Calculated properties

DFT-HSE06 run on Hf₂Co₃Ge, (10-10) film, about 9 Å thick (on the ordered crystal's own axes), with Mn for the outermost Co finished: calculated energy band gap = 0.00 eV
DFT-HSE06 run on YNb₂B₆ (P6/mmm) finished: calculated energy band gap = 0.00 eV
DFT-HSE06 run on AgAlO₂, (100) film, about 11 Å thick, with Cu for the outermost Ag finished: calculated energy band gap = 1.49 eV
N12 run on MgLaNi₂P₂ (P-3m1) finished: calculated energy band gap = 0.00 eV
DFT-HSE06 run on Nb2Co (I4/mcm) finished: calculated energy band gap = 0.00 eV
r2SCAN+D3(BJ) run on Sr2Ta2O7 (C2/m), (110) surface, 11.2 Å film finished: calculated energy band gap = 4.56 eV [observed: bulk Sr2Ta2O7 (Cmcm): band gap = 4.6 eV (powder)]
DFT-HSE06 run on Nb4B2SnS (P-6m2), (11-20) surface, 6.6 Å film finished: calculated energy band gap = 0.00 eV
GW (G0W0@PBEsol) run on Ga₃Al₃Sb₂PAs₃(010) surface (Cm), 6.1 Å film finished: calculated energy band gap = 1.25 eV
DFT (LDA) run on InSnSb (R3m), (11-20) surface, 8.5 Å film finished: calculated energy band gap = 0.00 eV
mBEEF run on WAu₂ (Cmcm) finished: calculated energy band gap = 0.00 eV
DFT-HSE06 run on Si₄C (R-3m) finished: calculated energy band gap = 0.00 eV [observed: Si0.8C0.2 (alloy, amorphous): band gap = 2.0 eV (film, plasma-deposited from SiH4 and C2H4)]
DFT-HSE06 run on Pb₄GeTe₅(11-20) surface (R-3m), 6.7 Å film finished: calculated energy band gap = 0.19 eV
DFT-PBEsol run on RhAsTe, (001) film, about 12 Å thick, with P for the outermost As (remark: doubtful: the gap is so narrow that the bands may be crossed or inverted) finished: calculated energy band gap = 0.06 eV
r2SCAN+rVV10 run on Hf₄TiSSe₉ (Cm) finished: calculated energy band gap = 0.40 eV
BEEF-vdW run on MnSnSe₄ (P-1) finished: calculated energy band gap = 0.00 eV
HLE17 run on Sn₂PtS₆ (C2/m) finished: calculated energy band gap = 1.74 eV